Computed values

compound, space group, case, theory, result
Ca2AlSbO6, "P2_1/c, No. 14", 300 K, r²SCAN, size of cubic forces relative to harmonic forces in per cent for classical thermal motion 13; four-phonon scattering as a percentage of all scattering of heat-carrying phonons 7; percentage of lattice thermal conductivity from wave-like tunnelling 7
Ca2NF, Fd-3m, at 300 K, r²SCAN, median free path of the heat carriers 43 nm; median heat-carrier speed 4.1 km s⁻¹; τ_median of heat-conducting phonons 11 ps